Q: What does r2SCAN+D3(BJ) give for Te5S in P1 (remark: doubtful: the cell and its end members may not have kept one structure)?
A: The energy of mixing from S and Te in the P3221 structure is 21.32 meV/atom.

Q: What does r2SCAN+D3(BJ) give for tellurium disulfide in C2 (remark: doubtful: the cell and its end members may not have kept one structure)?
A: The energy of mixing from S and Te in the P3221 structure is 25.87 meV/atom.

Task: estimate the HSE06+D3(BJ) result for TeS in C2 (remark: doubtful: the cell and its end members may not have kept one structure).
Answer: energy of mixing from S and Te in the P3221 structure 54.31 meV/atom